Computed values

We ran SCAN+rVV10 on HfZrTaTe6 in Cm (remark: doubtful: it includes the strain energy of another functional's geometry) and found that its formation energy referenced to the C2/m phases of Hf<sub>2</sub>TaTe<sub>6</sub> and Zr<sub>2</sub>TaTe<sub>6</sub> is -0.416 meV atom⁻¹.